Relaxed structures from a DFT study of F on N's site next to Sn on Ga's site in GaN (P63mc)

They can include metastable forms, forms that only their symmetry keeps from distorting, and reference structures, such as a clean host or a free molecule. Many lattices were held, and may come from another functional. Learned potentials proposed many of the starting structures, and made any amorphous part.

A supercell with the defect (1 F, 35 Ga, 35 N and 1 Sn atoms, charge +1), relaxed in r2SCAN:
72
Lattice="-7.9599 2.7574 5.1846 7.9599 -2.7574 5.1846 4.7759 8.2721 5.1846" pbc="T T T"
N -0.001 1.824 1.963
Ga -1.604 0.933 2.598
Ga 1.597 0.919 2.604
N 6.366 -1.825 4.532
N -3.198 3.699 4.548
N 0.012 3.662 4.545
N 4.778 0.924 4.55
N -1.642 0.991 4.558
N 1.638 0.954 4.563
N 3.183 3.689 4.569
Ga 3.157 7.373 5.141
Ga 4.788 -0.909 5.182
Ga 0.008 1.84 5.184
Ga 6.371 1.822 5.196
Ga -3.219 1.886 5.195
Ga 3.211 1.864 5.202
Ga -1.582 4.558 5.196
Ga 1.586 4.593 5.188
Ga 4.781 4.581 5.163
N 4.766 -0.915 7.13
N -3.189 1.843 7.143
N 0.004 1.838 7.133
N 3.189 1.84 7.146
N 6.368 1.825 7.141
N -4.78 4.59 7.145
N -1.589 4.58 7.144
N 1.586 4.597 7.138
N 7.971 4.593 7.129
N -0.008 7.346 7.135
N 3.144 7.373 7.09
N 6.403 7.363 7.098
N 4.781 4.59 7.152
N -3.183 7.311 7.266
Ga 4.772 6.469 7.476
Ga -1.588 0.945 7.775
Ga 1.592 0.939 7.782
Ga 4.774 0.922 7.786
Ga 7.959 0.909 7.783
Ga -3.187 3.68 7.787
Ga 0 3.67 7.782
Ga 3.166 3.67 7.773
Ga 6.394 3.655 7.767
Ga 9.548 3.66 7.773
Ga -4.797 6.41 7.808
Ga -1.573 6.401 7.805
Ga 1.586 6.429 7.759
Ga 7.969 6.427 7.763
Ga 0.01 9.18 7.773
F 4.738 7.346 9.276
N 1.587 0.926 9.724
N 3.136 3.644 9.721
N 6.434 3.607 9.715
N -0.005 3.67 9.733
N 9.556 3.67 9.712
N 1.598 6.431 9.717
N 7.959 6.422 9.719
N 0.004 9.189 9.717
N -1.582 6.421 9.753
N -3.183 9.201 9.761
Sn 4.801 4.806 10.342
Ga -1.568 10.129 10.329
Ga 0 1.835 10.378
Ga 3.175 1.835 10.383
Ga 1.572 4.585 10.375
Ga 7.979 4.576 10.369
Ga -0.013 7.358 10.367
Ga 6.493 7.429 10.417
Ga 3.031 7.475 10.416
N 1.593 4.586 12.322
N 3.196 7.355 12.324
N 6.359 7.354 12.332
Ga 4.779 6.425 12.994

A supercell with the defect (1 F, 35 Ga, 35 N and 1 Sn atoms, charge +1), relaxed in HSE06:
72
Lattice="-7.9599 2.7574 5.1846 7.9599 -2.7574 5.1846 4.7759 8.2721 5.1846" pbc="T T T"
N -0.001 1.825 1.963
Ga -1.603 0.932 2.596
Ga 1.596 0.919 2.602
N 6.367 -1.825 4.533
N -3.197 3.697 4.549
N 0.012 3.661 4.545
N 4.779 0.924 4.551
N -1.641 0.988 4.558
N 1.638 0.957 4.562
N 3.183 3.689 4.569
Ga 3.157 7.373 5.14
Ga 4.791 -0.908 5.182
Ga 0.007 1.841 5.185
Ga 6.371 1.823 5.195
Ga -3.217 1.885 5.193
Ga 3.211 1.866 5.2
Ga -1.582 4.558 5.194
Ga 1.585 4.594 5.188
Ga 4.78 4.58 5.159
N 4.767 -0.915 7.13
N -3.189 1.842 7.143
N 0.004 1.838 7.134
N 3.189 1.84 7.145
N 6.368 1.826 7.142
N -4.78 4.589 7.146
N -1.589 4.58 7.144
N 1.587 4.597 7.139
N 7.97 4.594 7.13
N -0.008 7.346 7.136
N 3.146 7.372 7.09
N 6.4 7.363 7.097
N 4.78 4.592 7.151
N -3.183 7.31 7.266
Ga 4.772 6.469 7.474
Ga -1.588 0.945 7.775
Ga 1.592 0.94 7.783
Ga 4.774 0.922 7.784
Ga 7.959 0.91 7.782
Ga -3.186 3.68 7.785
Ga 0 3.671 7.782
Ga 3.166 3.67 7.772
Ga 6.392 3.657 7.767
Ga 9.547 3.66 7.774
Ga -4.797 6.41 7.807
Ga -1.572 6.401 7.804
Ga 1.587 6.429 7.758
Ga 7.967 6.428 7.763
Ga 0.011 9.18 7.774
F 4.742 7.333 9.287
N 1.586 0.925 9.724
N 3.134 3.641 9.722
N 6.433 3.608 9.716
N -0.004 3.671 9.734
N 9.555 3.671 9.714
N 1.597 6.433 9.719
N 7.959 6.424 9.72
N 0.004 9.189 9.718
N -1.582 6.421 9.753
N -3.183 9.201 9.758
Sn 4.798 4.793 10.345
Ga -1.569 10.128 10.328
Ga 0.001 1.835 10.377
Ga 3.175 1.832 10.382
Ga 1.573 4.585 10.375
Ga 7.977 4.578 10.369
Ga -0.015 7.357 10.367
Ga 6.505 7.439 10.42
Ga 3.026 7.477 10.418
N 1.593 4.587 12.323
N 3.194 7.356 12.324
N 6.36 7.354 12.331
Ga 4.778 6.425 12.988

A supercell with the defect (1 F, 35 Ga, 35 N and 1 Sn atoms, charge +1), relaxed in PBEsol:
72
Lattice="-7.9599 2.7574 5.1846 7.9599 -2.7574 5.1846 4.7759 8.2721 5.1846" pbc="T T T"
N -0.001 1.824 1.963
Ga -1.602 0.931 2.598
Ga 1.597 0.919 2.604
N 6.367 -1.826 4.533
N 4.778 0.924 4.549
N -3.198 3.7 4.548
N 0.012 3.659 4.545
N -1.642 0.989 4.557
N 1.639 0.955 4.561
N 3.183 3.69 4.567
Ga 3.158 7.372 5.142
Ga 4.791 -0.908 5.183
Ga 0.008 1.838 5.185
Ga 6.371 1.823 5.195
Ga -3.219 1.887 5.195
Ga 3.212 1.866 5.201
Ga -1.582 4.558 5.195
Ga 1.585 4.593 5.188
Ga 4.78 4.58 5.16
N 4.768 -0.916 7.131
N -3.19 1.843 7.143
N 0.004 1.837 7.134
N 3.189 1.839 7.144
N 6.369 1.824 7.14
N -4.78 4.59 7.145
N -1.59 4.581 7.143
N 1.586 4.596 7.137
N 4.78 4.584 7.149
N 7.97 4.594 7.129
N -0.007 7.346 7.135
N 3.146 7.371 7.092
N 6.401 7.362 7.099
N -3.183 7.314 7.265
Ga 4.773 6.463 7.476
Ga -1.588 0.946 7.776
Ga 1.592 0.941 7.784
Ga 4.774 0.922 7.785
Ga 7.959 0.908 7.783
Ga -3.186 3.681 7.786
Ga 0 3.671 7.782
Ga 3.164 3.669 7.771
Ga 6.394 3.655 7.766
Ga 9.546 3.659 7.775
Ga -4.796 6.412 7.805
Ga -1.573 6.402 7.802
Ga 1.587 6.428 7.759
Ga 7.968 6.428 7.764
Ga 0.013 9.18 7.775
F 4.74 7.335 9.29
N 1.586 0.926 9.725
N 3.129 3.643 9.718
N 6.439 3.606 9.712
N -0.006 3.67 9.732
N 9.556 3.67 9.714
N 1.593 6.43 9.717
N 7.962 6.422 9.72
N 0.004 9.189 9.718
N -1.583 6.421 9.751
N -3.183 9.201 9.759
Sn 4.8 4.811 10.335
Ga -1.568 10.129 10.33
Ga 0.001 1.835 10.379
Ga 3.175 1.835 10.383
Ga 1.57 4.585 10.375
Ga 7.979 4.577 10.37
Ga -0.016 7.358 10.367
Ga 6.508 7.437 10.424
Ga 3.02 7.477 10.422
N 1.592 4.587 12.322
N 3.193 7.355 12.327
N 6.361 7.355 12.335
Ga 4.779 6.426 12.991

A supercell with the defect (1 F, 35 Ga, 35 N and 1 Sn atoms, charge +1), relaxed in RPBE:
72
Lattice="-7.9599 2.7574 5.1846 7.9599 -2.7574 5.1846 4.7759 8.2721 5.1846" pbc="T T T"
N -0.001 1.821 1.966
Ga -1.604 0.929 2.6
Ga 1.597 0.917 2.607
N 6.367 -1.824 4.533
N -3.199 3.702 4.548
N 0.01 3.661 4.545
N 4.779 0.924 4.55
N -1.646 0.991 4.561
N 1.641 0.954 4.566
N 3.183 3.69 4.566
Ga 3.155 7.373 5.139
Ga 4.789 -0.909 5.183
Ga 0.007 1.837 5.184
Ga 6.372 1.822 5.195
Ga -3.221 1.889 5.197
Ga 3.213 1.866 5.202
Ga -1.585 4.561 5.196
Ga 1.584 4.592 5.188
Ga 4.781 4.578 5.159
N 4.767 -0.916 7.13
N -3.19 1.842 7.145
N 0.004 1.837 7.133
N 3.19 1.839 7.146
N 6.369 1.824 7.141
N -4.78 4.59 7.146
N -1.59 4.58 7.143
N 1.586 4.595 7.138
N 7.971 4.593 7.128
N -0.007 7.346 7.135
N 3.142 7.371 7.088
N 6.405 7.362 7.096
N 4.781 4.58 7.151
Ga 4.773 6.459 7.46
Ga -1.588 0.945 7.775
Ga 1.592 0.941 7.783
Ga 4.775 0.921 7.785
Ga 7.959 0.907 7.783
Ga -3.186 3.681 7.787
Ga 0 3.67 7.782
Ga 3.165 3.669 7.774
Ga 6.395 3.654 7.768
Ga 9.546 3.657 7.774
Ga -4.796 6.411 7.803
Ga -1.573 6.402 7.799
Ga 1.587 6.427 7.758
Ga 7.967 6.426 7.764
Ga 0.013 9.179 7.775
F 4.738 7.349 9.272
N 1.589 0.931 9.725
N 6.43 3.613 9.716
N -0.004 3.669 9.733
N 3.14 3.653 9.722
N 9.554 3.668 9.713
N -1.582 6.42 9.75
N 1.596 6.428 9.716
N 7.96 6.419 9.719
N 0.005 9.188 9.717
N -3.182 9.202 9.764
Sn 4.802 4.835 10.331
Ga -1.565 10.132 10.327
Ga 0.001 1.834 10.381
Ga 3.178 1.842 10.384
Ga 1.572 4.585 10.376
Ga 7.977 4.576 10.37
Ga -0.015 7.357 10.366
Ga 6.499 7.427 10.425
Ga 3.023 7.473 10.425
N 1.592 4.585 12.322
N 3.195 7.353 12.331
N 6.359 7.353 12.339
N 4.777 4.557 12.443
Ga 4.779 6.423 12.995
